Computed values

When TmRu₂Si₂ (I4/mmm) is calculated with r2SCAN (remark: 4f moments left out), the total magnetic moment per atom is 0.00 μB/atom.

We ran HSEsol on Ba₁₆ThTi₇Se₃₂ (Cm) and found that its volume per atom is 31.2 Å³ per atom.

When a (010) slab of Ca₃Ag₃Zn₈ (Immm) is calculated with r2SCAN+rVV10, the surface energy γ is 1.09 J m-2.

We ran HSE06 on ZnGa₂GeN₄ (Pmn2₁) and found that its total magnetic moment per atom is 0.00 μB/atom.

We ran r2SCAN on ErPt7 (Fm-3m) and found that its bulk modulus is 228 GPa.

When Ti₁₅TaS₃₂ (R3̄m) is calculated with r2SCAN, the modulus of elasticity in shear is 35 GPa and the elastic modulus (E) is 86 GPa.

When Mg on Ir's site in Y3IrO6 (R-3) is calculated with the study of a defect in DD-RSH-CAM (with r2SCAN's lattice and size correction), the E_A − E_VBM of the defect (DD-RSH-CAM) is 1.40 eV and the DD-RSH-CAM energy separation between the deepest defect level and the nearer of the VBM and CBM is 1.40 eV.

When a (101̄1) slab of Cs₃Tb₂Br₉ (R3̄c) is calculated with r2SCAN+rVV10, the surface energy γ is 0.20 J m-2.